| Formula | Symmetry | Theory | Remark | ΔE_mix vs. P42/mnm SnO₂ and P42/mnm SiO₂ [meV/atom] |
|---|---|---|---|---|
| SnSiO₄ | I4₁md | DFT (PBE) | doubtful: the cell and its end members may not have kept one structure | 133.2 |